First-principles data

Q: What does r2SCAN+rVV10 give for C₂₁H₄₈N₃NaZn (P1)?
A: The electron effective mass is 2.40 m₀.

Q: What does r2SCAN give for SrCa3La2Sb2O12 (P1)?
A: The electron effective mass is 0.66 m₀.

Task: estimate the r2SCAN+rVV10 result for Sn₃Se₂S₂ (C2/m).
Answer: electron effective mass 0.36 m₀

Q: What does r2SCAN give for CaTiN₂ (P4/nmm)?
A: The electron effective mass is 0.35 m₀.

Q: What does r2SCAN+U give for Co₂FeF₈ (Fmm2)?
A: The electron effective mass is 9.30 m₀.

Q: What does r2SCAN+rVV10 give for C₃H₁₀N₂O₃ (P2₁/c)?
A: The electron effective mass is 1.30 m₀.

Task: estimate the r2SCAN+rVV10 result for potassium trichlorostannate (R3c).
Answer: electron effective mass 1.80 m₀

Q: What does r2SCAN give for Ba2AmTaO6 (R-3)?
A: The electron effective mass is 4.50 m₀.

Q: What does r2SCAN+U give for BiSnMoO₆ (P4₂nm)?
A: The electron effective mass is 2.70 m₀.

Task: estimate the r2SCAN+rVV10 result for BaIn₂As₂ (P2₁/m).
Answer: electron effective mass 0.20 m₀

Task: estimate the r2SCAN+rVV10 result for RbReO₂F₄ (P4̄2₁m).
Answer: electron effective mass 39.00 m₀

Task: estimate the r2SCAN+rVV10 result for Tl2NbCl6 (I4/mmm).
Answer: electron effective mass 2.10 m₀

Q: What does r2SCAN+rVV10 give for Ba2SnAsP (P21/m)?
A: The electron effective mass is 0.50 m₀.

Q: What does r2SCAN+rVV10 give for TiS₂I₂ (C2/m)?
A: The electron effective mass is 3.00 m₀.

Task: estimate the r2SCAN+U result for MgMn₆Nb₄O₁₈ (P3).
Answer: electron effective mass 9.30 m₀

Q: What does r2SCAN give for Ta₃O₆N (Cm)?
A: The electron effective mass is 0.90 m₀.